DFT results

According to rev-vdW-DF2, the bond-breaking step CH$_{3}$OH* → CH$_{2}$OH* + H* on fluorine-precovered molybdenum (110), 10.7 F nm⁻² (simulation cell of 1.12 nm² in the surface plane) (remark: not checked against measurements; the layer rearranges into a lower form than its reference; the layer rearranges into a higher form than its reference, and a lower one may exist; the layer has a lower arrangement that the search missed) has a ΔE$_{r}$ (each adsorbed species calculated separately) of -0.02 eV.
According to PBEsol ΔSCF on r2SCAN+rVV10 geometries, a C atom (in C7H9Ru; bonded to H, 2 C and Ru; one of 4 alike) of the adsorbed product of the step O-H* + Ru(EtCp)2 → O-Ru(EtCp)* + EtCpH on hydroxylated ($\bar{1}$11) surface of monoclinic HfO$_{2}$ with 2.3 terminal and 2.3 bridging OH groups per nm² (surface coverage 0.76 nm⁻²) (remark: not checked against measurements; the product may have lower forms) has a core-level C 1s binding-energy shift (relative to C bonded to H, 2 C and Ru in gaseous Ru(EtCp)2, 1.43, 1.43 and 2.18 Å from its heavy neighbours) of -0.07 eV.
According to r2SCAN on r2SCAN+rVV10 geometries, a C atom (in C3H9Si; bonded to 3 H and Si; one of 3 alike) of reacted SiHMe3 (split into C3H9Si (on O) and H (on Si)) on dried amorphous SiO2, with strained, exposed Si and 1.4 free OH per nm² (coverage 0.69 per nm²) (remark: one small patch, and a learned potential made the glass; the surface is metastable, as it has a lower form; other products may be lower) has a net Bader charge of the carbon atom in the ground state of -0.69 e, a net Bader charge of the core-ionized carbon atom, core-hole charge included of -1.42 e and an adsorbate Bader electron gain in the core-hole state (overstates charge transfer) of 0.08.
According to r2SCAN+rVV10//rev-vdW-DF2, the reaction HfI* + H* → Hf* + HI* on Si-terminated HfSi(210) (axes b < c < a) (remark: this method puts whole depositions too far uphill) has a ΔE$_{r}$ (each adsorbed species calculated separately) of 2.54 eV.
According to HSE06 hybrid DFT, an interstitial N2 molecule in amorphous In-Ga oxide (In:Ga = 2:1) (at a site beside a void where it rests at charge 0 as an N2 molecule, with N bonded to no metal, and N bonded to no metal, Fermi level at the conduction band minimum, against N2 gas) (remark: a learned potential made the glass; not checked against measurements; without dispersion; one site in one model) has a formation energy in charge state 0 of 1.43 eV.
According to r2SCAN+rVV10, hexafluorobutadiene adsorbed on bare α-Al2O3(0001) (coverage 0.73 per nm², intact) has a closest bonding distance of adsorbate C to surface Al of 2.06 Å, a closest bonding distance of adsorbate F to surface Al of 1.92 Å, a closest bonding distance of adsorbate C to surface O of 1.41 Å, a largest change in C-C bond length on adsorption of 0.174 Å and a largest-magnitude change in C-F bond length on adsorption (signed) of 0.091 Å.
At the rev-vdW-DF2 level, the reaction CH2C(O)O* + O* → CHC(O)O* + OH* on Ru(10-15) shows a C-H bond length in the transition state (breaking bond) of 1.44 Å, a hydrogen-oxygen distance in the activated complex (bond being formed) of 1.35 Å, a magnitude of the imaginary frequency at the transition state in the rigid-slab approximation of 1679 cm⁻¹, a q$_{ads}$(TS), net Bader charge of -1.77 e and a ZPE difference between transition state and initial state of -0.19 eV.
According to ωB97X-D3(BJ), gaseous SiF2(NH2) (name: amidodifluorosilicon) has an energy of zero-point vibrations of 0.858 eV, a harmonic frequency of the softest vibrational mode of 118 cm⁻¹ and a highest harmonic vibrational frequency of 3697 cm⁻¹.
At the PBEsol ΔSCF on r2SCAN+rVV10 geometries level, an N atom (bonded to 2 C and Zr, and to Ga of the surface) of intact adsorbed Zr(NMe2)4 on pristine am-InGaZnO$_{4}$ surface (surface coverage 0.86 nm⁻²) (remark: not checked against measurements; one small patch, and a learned potential made the glass; partly dissociated, with a bond stretched by over 18%) shows a ΔBE(N 1s) relative to N bound to 2 C and Zr in Zr(NMe2)4(g) of 1.11 eV.
At the LC-ωPBE-D3(BJ)/SMD//B3LYP-D4 level, the aqueous oxidation of the Si-H bond of Si(SiH3)2F-H (a cluster model of silicon) by H2O2 (3 further explicit waters, etchant at 1 mol/L, multistep oxidation) (remark: this method missed its lab check; the change with temperature is unreliable) shows a common logarithm of the transition-state theory (TST) rate per bond per second in 1 molar etchant at 80 °C of -6.8.
According to r2SCAN+rVV10//rev-vdW-DF2, the reaction Cu(P(CH3)3)(acac)* → Cu(P(CH3)3)* + acac* on Al-terminated θ-CuAl2(001) (acac: acetylacetonate) (remark: the same calculation in rev-vdW-DF2 missed its lab check; the barrier may be too low, as DFT didn't follow the whole path) has an E$_{TS}$ − E(gas-phase reactant) of -3.79 eV.
According to ωB97M-V//ωB97X-D3(BJ), gas-phase bond cleavage in ZrClBr⁻ yielding ZrCl + Br⁻ (remark: not checked against measurements; a ground state's spin is unsure) has a ΔE$_{diss}$(0 K) of 2.99 eV.